Simulation summary

Be2Si2AsP3 (Pm) by rSCAN => energy of mixing from BeSiP2 and BeSiAs2 in the Pmn21 structure 7.140 meV/atom